Computed values

A surface Ta atom (bonded to 5 N, and to C of the adsorbate; 2.6 Å below the adsorbate-free surface's top heavy atom) beside reacted CF2 (split into C (on N and Ta) and 2 × F (on Ta)) on adsorbate-free cubic-phase TaN(100) with structural distortion (at a coverage of 0.65/nm²) was studied in r²SCAN+rVV10 (remark: the thin slab distorts; the surface is metastable, as it has a lower form; other products may be lower), where its Ta-N bond length (min) equals 2.18 Å, its length of the longest tantalum–nitrogen bond equals 2.33 Å and its Ta–C bond length to the adsorbate equals 2.77 Å.